Calculated properties

Task: estimate the DFT-r2SCAN result for the S–O complex (S$_{O}$–O$_{i}$) in m-HfO$_{2}$ (remark: S_O–O_i(+2) has rearranged away from the named sites).
Answer: E$_{b}$ (energy released on pairing) for (S$_{O}$-O$_{i}$)$^{••}$ formed from S$_{O}^{••}$ + O$_{i}^{×}$ 3.76 eV

Task: estimate the DFT-r2SCAN result for the O–Zn complex (O$_{N}$–Zn$_{Al}$) in wurtzite AlN (space group #186).
Answer: E$_{b}$ (energy released on pairing) for (O$_{N}$-Zn$_{Al}$)$^{•}$ formed from O$_{N}^{•}$ + Zn$_{Al}^{×}$ 0.46 eV and E$_{b}$ (energy released on pairing) for (O$_{N}$-Zn$_{Al}$)$^{×}$ formed from O$_{N}^{•}$ + Zn$_{Al}$′ 1.09 eV

Q: What does DFT-r2SCAN give for the La–Ti complex (La$_{Hf}$–Ti$_{Hf}$) in monoclinic ordered Hf$_{0.5}$Zr$_{0.5}$O$_{2}$ (space group #7) (ordered arrangement of the alloy atoms)?
A: The E$_{b}$ (energy released on pairing) for (La$_{Hf}$-Ti$_{Hf}$)$^{×}$ formed from La$_{Hf}^{×}$ + Ti$_{Hf}^{×}$ is 0.30 eV, the E$_{b}$ (energy released on pairing) for (La$_{Hf}$-Ti$_{Hf}$)′ formed from La$_{Hf}$′ + Ti$_{Hf}^{×}$ is 0.24 eV, the E$_{b}$ (energy released on pairing) for (La$_{Hf}$-Ti$_{Hf}$)′′ formed from La$_{Hf}$′ + Ti$_{Hf}$′ is -0.03 eV and the E$_{b}$ (energy released on pairing) for (La$_{Hf}$-Ti$_{Hf}$)′′′ formed from La$_{Hf}$′ + Ti$_{Hf}$′′ is -0.14 eV.

Q: What does DFT-HSE06 give for Cl on S's site next to Ta on W's site in 2H-WS2 (space group P63/mmc)?
A: The E$_{b}$ (energy released on pairing) for (Cl$_{S}$-Ta$_{W}$)$^{×}$ formed from Cl$_{S}^{•}$ + Ta$_{W}$′ is 0.77 eV.

Q: What does DFT-r2SCAN give for the Cl–vacancy complex (Cl$_{O}$–V$_{O}$) in α-Al$_{2}$O$_{3}$ (remark: the host may rearrange around Cl_O–v_O(-2); a lower state of Cl_O–v_O(-2) may be missing; the host may rearrange around Cl_O(-1))?
A: The E$_{b}$ (energy released on pairing) for (Cl$_{O}$-V$_{O}$)′′ formed from Cl$_{O}$′ + V$_{O}$′ is 2.20 eV.

Task: estimate the DFT-HSE06 result for the As–As complex (As$_{Te}$–As$_{Te}$) in zinc-blende CdTe (remark: the host may rearrange around As_Te(+1)).
Answer: E$_{b}$ (energy released on pairing) for p-type limit, E$_{F}$ = E$_{v}$ 0.77 eV

Task: estimate the DFT-HSE06 result for the Mg–Zr complex (Mg$_{Si}$–Zr$_{Si}$) in low quartz (SiO$_{2}$).
Answer: E$_{b}$ (energy released on pairing) for (Mg$_{Si}$-Zr$_{Si}$)′′ formed from Mg$_{Si}$′′ + Zr$_{Si}^{×}$ -0.01 eV

Q: What does PBE0 give for a vacancy of Zn next to a vacancy of Zn in wurtzite ZnO (space group P63mc) (remark: v_Zn–v_Zn(-4) may not be converged)?
A: The E$_{b}$ (energy released on pairing) for (V$_{Zn}$-V$_{Zn}$)′′′′ formed from V$_{Zn}$′′ + V$_{Zn}$′′ is -1.42 eV.

Q: What does DFT-r2SCAN give for the Si–vacancy complex (Si$_{As}$–V$_{B}$) in cubic BAs (space group #216)?
A: The E$_{b}$ (energy released on pairing) for (Si$_{As}$-V$_{B}$)′ formed from Si$_{As}$′ + V$_{B}^{×}$ is 0.30 eV and the E$_{b}$ (energy released on pairing) for (Si$_{As}$-V$_{B}$)′′ formed from Si$_{As}$′ + V$_{B}$′ is 0.00 eV.

Task: estimate the PBE0 result for Mg on Si's site next to O on N's site in beta-Si3N4 (space group P63/m) (remark: the host may rearrange around Mg_Si–O_N(-3); the host may rearrange around O_N(-1)).
Answer: E$_{b}$ (energy released on pairing) for (Mg$_{Si}$-O$_{N}$)′′′ formed from Mg$_{Si}$′′ + O$_{N}$′ -0.51 eV

Task: estimate the DFT-HSE06 result for F on O's site next to F on O's site in rutile GeO2 (space group P42/mnm).
Answer: E$_{b}$ (energy released on pairing) for p-type limit, E$_{F}$ = E$_{v}$ -0.25 eV, E$_{b}$ (energy released on pairing) for E$_{F}$ = E$_{v}$ + E$_{g}$/2 -0.25 eV, E$_{b}$ (energy released on pairing) for n-type limit, E$_{F}$ = E$_{c}$ -0.25 eV and E$_{b}$ (energy released on pairing) for neutral defects -0.25 eV

Task: estimate the DFT-r2SCAN result for Ga on As's site next to interstitial Li in zinc-blende GaAs (space group F-43m).
Answer: E$_{b}$ (energy released on pairing) for (Ga$_{As}$-Li$_{i}$)$^{•}$ formed from Ga$_{As}^{×}$ + Li$_{i}^{•}$ 0.28 eV, E$_{b}$ (energy released on pairing) for (Ga$_{As}$-Li$_{i}$)$^{×}$ formed from Ga$_{As}$′ + Li$_{i}^{•}$ 0.55 eV and E$_{b}$ (energy released on pairing) for (Ga$_{As}$-Li$_{i}$)′ formed from Ga$_{As}$′′ + Li$_{i}^{•}$ 0.85 eV

Q: What does DFT-HSE06 give for the C–vacancy complex (C$_{N}$–V$_{Ga}$) in alpha-GaN (remark: C_N–v_Ga can rearrange into a lower defect)?
A: The E$_{b}$ (energy released on pairing) for (C$_{N}$-V$_{Ga}$)′′′ formed from C$_{N}$′ + V$_{Ga}$′′ is -0.27 eV.

Q: What does PBE0 give for the Al–N complex (Al$_{Si}$–N$_{O}$) in hafnon (HfSiO$_{4}$) (remark: Al_Si–N_O(+4) has rearranged away from the named sites; N_O(+5) may not be converged; the host may rearrange around N_O(+5))?
A: The E$_{b}$ (energy released on pairing) for (Al$_{Si}$-N$_{O}$)$^{••••}$ formed from Al$_{Si}$′ + N$_{O}^{•••••}$ is 4.43 eV.

Task: estimate the DFT-HSE06 result for the Be–Be complex (Be$_{In}$–Be$_{In}$) in ZB InP (remark: the host may rearrange around Be_In–Be_In(0)).
Answer: E$_{b}$ (energy released on pairing) for p-type limit, E$_{F}$ = E$_{v}$ 0.43 eV and E$_{b}$ (energy released on pairing) for neutral defects 0.43 eV

Q: What does DFT-HSE06 give for the C–vacancy complex (C$_{O}$–V$_{O}$) in beta-Ga$_{2}$O$_{3}$ (space group #12)?
A: The E$_{b}$ (energy released on pairing) for (C$_{O}$-V$_{O}$)$^{••}$ formed from C$_{O}^{×}$ + V$_{O}^{••}$ is 0.56 eV, the E$_{b}$ (energy released on pairing) for (C$_{O}$-V$_{O}$)$^{×}$ formed from C$_{O}^{×}$ + V$_{O}^{×}$ is 0.49 eV and the E$_{b}$ (energy released on pairing) for (C$_{O}$-V$_{O}$)′′ formed from C$_{O}$′′ + V$_{O}^{×}$ is 0.68 eV.

Q: What does DFT-HSE06 give for the Be–Be complex (Be$_{Al}$–Be$_{Al}$) in zinc-blende AlAs (space group #216)?
A: The E$_{b}$ (energy released on pairing) for p-type limit, E$_{F}$ = E$_{v}$ is 0.34 eV, the E$_{b}$ (energy released on pairing) for E$_{F}$ = E$_{v}$ + E$_{g}$/2 is -0.40 eV, the E$_{b}$ (energy released on pairing) for n-type limit, E$_{F}$ = E$_{c}$ is -0.40 eV and the E$_{b}$ (energy released on pairing) for neutral defects is 0.34 eV.

Task: estimate the DFT-HSE06 result for the P–F complex (P$_{C}$–F$_{i}$) in 4H-SiC (remark: P_C–F_i(+2) is lower with its parts further apart).
Answer: E$_{b}$ (energy released on pairing) for (P$_{C}$-F$_{i}$)$^{••}$ formed from P$_{C}^{•}$ + F$_{i}^{•}$ -0.61 eV

Task: estimate the PBE0 result for the Mo–Zr complex (Mo$_{In}$–Zr$_{In}$) in bixbyite In$_{2}$O$_{3}$.
Answer: E$_{b}$ (energy released on pairing) for (Mo$_{In}$-Zr$_{In}$)$^{••••}$ formed from Mo$_{In}^{•••}$ + Zr$_{In}^{•}$ -0.90 eV, E$_{b}$ (energy released on pairing) for (Mo$_{In}$-Zr$_{In}$)$^{•••}$ formed from Mo$_{In}^{••}$ + Zr$_{In}^{•}$ -0.61 eV and E$_{b}$ (energy released on pairing) for (Mo$_{In}$-Zr$_{In}$)$^{••}$ formed from Mo$_{In}^{•}$ + Zr$_{In}^{•}$ -0.28 eV

Task: estimate the DFT-HSE06 result for the Al–F complex (Al$_{Y}$–F$_{O}$) in cubic Y$_{2}$O$_{3}$.
Answer: E$_{b}$ (energy released on pairing) for Fermi level at the host's own trapped hole's level -0.20 eV, E$_{b}$ (energy released on pairing) for E$_{F}$ = E$_{v}$ + E$_{g}$/2 0.52 eV, E$_{b}$ (energy released on pairing) for n-type limit, E$_{F}$ = E$_{c}$ 0.32 eV and E$_{b}$ (energy released on pairing) for neutral defects 0.61 eV

Task: estimate the DFT-HSE06 result for the Y–H complex (Y$_{Sn}$–H$_{i}$) in α-SnO (space group #129).
Answer: E$_{b}$ (energy released on pairing) for p-type limit, E$_{F}$ = E$_{v}$ 0.32 eV, E$_{b}$ (energy released on pairing) for E$_{F}$ = E$_{v}$ + E$_{g}$/2 0.93 eV, E$_{b}$ (energy released on pairing) for n-type limit, E$_{F}$ = E$_{c}$ 1.54 eV and E$_{b}$ (energy released on pairing) for neutral defects 1.54 eV

Q: What does DFT-r2SCAN give for F on O's site next to N on O's site in InGaZnO4 (space group P2/m) (an ordered alloy) (remark: F_O–N_O(+4) may not be converged; the host may rearrange around N_O(+3); N_O(+3) may not be converged)?
A: The E$_{b}$ (energy released on pairing) for (F$_{O}$-N$_{O}$)$^{••••}$ formed from F$_{O}^{•}$ + N$_{O}^{•••}$ is -1.48 eV.

Task: estimate the DFT-r2SCAN result for N on O's site next to interstitial F in monoclinic ZrO2 (space group P21/c) (remark: N_O–F_i can rearrange into a lower defect; F_i can rearrange into a lower defect).
Answer: E$_{b}$ (energy released on pairing) for (N$_{O}$-F$_{i}$)′′ formed from N$_{O}$′ + F$_{i}$′ -0.10 eV

Q: What does DFT-HSE06 give for the Si–Zr complex (Si$_{Sc}$–Zr$_{Sc}$) in cubic Sc$_{2}$O$_{3}$?
A: The E$_{b}$ (energy released on pairing) for Fermi level at the host's own trapped hole's level is -0.20 eV, the E$_{b}$ (energy released on pairing) for E$_{F}$ = E$_{v}$ + E$_{g}$/2 is -0.20 eV, the E$_{b}$ (energy released on pairing) for n-type limit, E$_{F}$ = E$_{c}$ is 0.10 eV and the E$_{b}$ (energy released on pairing) for neutral defects is 0.87 eV.